- LiCuClBr (P3m1), (11-20) surface, 11.6 Å film: HSE06 computed smallest direct gap 4.040 eV
- MgInAlO4 (Imma): HSE06@PBE computed widest gap near the Fermi level 4.303 eV, computed gap between filled and empty levels 4.303 eV